Calculated properties

We ran GGA-PBE on SrCaS2 in P4/mmm (remark: doubtful: it includes the strain energy of another functional's geometry) and found that its energy of mixing from CaS and SrS in the Fm-3m structure is 29.14 meV/atom.